DFT results

H abstraction from BH3* forming BH2* and H* on Ir(111) functionalized with 3.1 acac per nm², 1.61 nm² cell, acac: acetylacetonate / r2SCAN+rVV10//rev-vdW-DF2 (remark: the same calculation in rev-vdW-DF2 missed its lab check on clean surfaces' barriers; the layer has a lower arrangement that the search missed; the search may have missed a lower arrangement of the layer; no saddle was found on the path; the clean surface's cell may differ in width; the clean surface's value is doubtful; further bonds break past the saddle; the top lies below the separated reactants or products) / shift in the gas-referenced energy maximum of the proposed path relative to the clean surface: 0.48 eV